Simulation summary

SrAu3Ga4 (P4/mmm), (001) surface, ending in Au over 2 Ga, Au and 2 Ga by r2SCAN -> work function 4.41 eV
ScMn2BC (Cmcm), (001) slab, outermost layer Mn, subsurface C by r2SCAN -> work function 4.18 eV
Li3Sr2NbN4 (Pnnm), (001) slab, outermost layer Li2SrN2, subsurface Li2Sr2Nb2N4 by r2SCAN -> surface energy per unit area 1.32 J/m^2
In4GeS4 (Pa-3) by r2SCAN -> shortest In–S bond length 2.49 angstrom, shortest In–Ge bond length 2.62 angstrom
SrLaCuSe3 (Cmcm), (130) slab, outermost layer Cu, subsurface SrSe by r²SCAN+rVV10 -> calculated surface electronic gap 1.51 eV
Yb2O2(CN2) (P-3m1), (0001) surface, ending in O over Yb, from the bulk band edges by r2SCAN -> IP 6.24 eV
ZnS, Be migration by the interstitial mechanism, zinc-blende, charge +2 by RPA+ on r²SCAN's orbitals (remark: this method missed its lab check) -> three-dimensional diffusion barrier 1.37 eV
Bi6TeO12 (R-3), (11-20) slab, outermost layer Bi, subsurface O and O, from the bulk band edges by HSE06 -> E_vac − E_CBM 1.99 eV